DFT results

[PBE] orthorhombic calcium titanium trioxide (CaTiO₃) (space group Pnma): computed direct gap Eg,dir = 2.496 eV [experiment: smallest direct gap 3.5 eV (orthorhombic perovskite, Gamma-Gamma, approximate)]
[PBE] defect chalcopyrite zinc selenogallate, (001) biaxial strain, ε∥ = +2%, ε⊥ = 0: computed direct gap Eg,dir = 1.504 eV [experiment: unstrained ZnGa2Se4 (defect chalcopyrite, I-4): band gap 2.2 eV (298 K, approximate)]